Calculated properties

[PBEsol] AuSn2 in Pnnm, (010) biaxial strain, ε = +4.5%: electronic DOS in a window of about ±0.2 eV centered on the Fermi energy = 0.440 states/eV per atom, average in-plane normal stress (+ tensile, − compressive) = 0.611 GPa
[r2SCAN] RhCuAl2 in P63mc: electronic DOS in a window of about ±0.2 eV centered on the Fermi energy = 0.362 states/eV per atom
[HSE06] Y2PdZnAl4 in Amm2: electronic DOS in a window of about ±0.2 eV centered on the Fermi energy = 0.259 states/eV per atom
[PBEsol] chi-WCo3, under biaxial strain of +3% in the (10-10) plane, other dimensions fixed: electronic DOS in a window of about ±0.2 eV centered on the Fermi energy = 0.737 states/eV per atom, spin polarisation near the Fermi level = -9.13 %, maximum spin magnetic moment on a single atom = 0.399 μB, E_strained − E_unstrained = 41.61 meV/atom, average in-plane normal stress (+ tensile, − compressive) = 18.71 GPa
[r²SCAN+SOC] Ti3Zn2Ga in P4/mmm, +0.75% biaxial strain in the (001) plane: electronic DOS in a window of about ±0.2 eV centered on the Fermi energy = 0.905 states/eV per atom, E_strained − E_unstrained = 0.697 meV/atom, average in-plane normal stress (+ tensile, − compressive) = 0.828 GPa
[SCAN+rVV10] HfIn3N4 in Pm-3m, (110) biaxial strain, ε = -0.8%: electronic DOS in a window of about ±0.2 eV centered on the Fermi energy = 0.259 states/eV per atom, E_strained − E_unstrained = 1.696 meV/atom, average in-plane normal stress (+ tensile, − compressive) = -2.098 GPa
[HSE06] Sc2SeTe in R3m: electronic DOS in a window of about ±0.2 eV centered on the Fermi energy = 0.465 states/eV per atom, average Fermi velocity = 3.595 10⁵ m/s
[PBEsol] NbRuRhPt in Pmmm: electronic DOS in a window of about ±0.2 eV centered on the Fermi energy = 0.540 states/eV per atom, average Fermi velocity = 5.185 10⁵ m/s, Voigt–Reuss–Hill shear modulus = 174.3 GPa, isotropic Young's modulus in the Voigt–Reuss–Hill (VRH) scheme = 436.5 GPa, Drude plasma energy ħω_p averaged over directions = 5.481 eV, (ρλ)_avg over directions = 10.09 10⁻¹⁶ Ω m²